| compound | system | theory | remark | Rh off-site displacement Δr [angstrom] |
|---|---|---|---|---|
| zinc-blende GeSi | Rh on the Si site (Rh_Si), ordered approximant, zero net defect charge, unpaired electrons: 1 | DFT-r2SCAN | rough, as its electronic state depends on the k-points | 0.07 |